DFT-LDA gives Sn2Te3 (R-3m) a formation energy per atom of -0.19 eV per atom.

GGA-PBEsol gives a (10-10) slab of hexagonal CoAl₆Ge₂ (P-62m) (17.2 Å film) a density of electronic states g(E) within roughly 0.2 eV on either side of the Fermi level of 0.328 states/eV per atom.

As measured, Ni0.8Mo0.2 (alloy, Fm-3m) has a Young's modulus of 189 GPa (film, electrodeposited, 29 wt% Mo, about 6 nm grains, nanoindentation). GGA-PBEsol gives tetragonal MoNi₄ (I4/m) a density of electronic states g(E) within roughly 0.4 eV on either side of the Fermi level of 1.078 states/eV per atom, a VRH shear modulus G of 102.8 GPa, a Young's modulus (Voigt–Reuss–Hill average) of 271.8 GPa, an elastic constant C11 of 359.6 GPa, an elastic constant C12 of 187.1 GPa and an elastic constant C13 of 212.3 GPa.

r²SCAN predicts that a Zn atom occupying a Ga lattice site (Zn_Ga) (site 2 of 2) in monoclinic CaGa₄O₇ (C2/c) (1 in 8) has a net spin magnetic moment per cell of 1 μB and a maximum site-projected spin moment of 0.270 μB.